Computed values

| formula | system | theory | average Ru–C bond length [angstrom] | nearest C–H distance between neighboring molecules [angstrom] | shortest intermolecular H···H distance [angstrom] | shortest intermolecular C···C distance [angstrom] | nearest Ru–C distance between neighboring molecules [angstrom] |
|---|---|---|---|---|---|---|---|
| solid-phase Ru(C5H5)2 | molecular solid crystallizing in Pnma with 4 formula units in the primitive cell | rev-vdW-DF2 | 2.188 | 2.82 | 2.31 | 3.52 | 4.08 |